Calculations on L12 AlCu3 with vdW-DF3-opt1 yield a calculated band gap of 0.00 eV.
With HSE06 hybrid DFT, we obtain for YPdAs2 (P4/nmm, #129) a calculated band gap of 0.00 eV.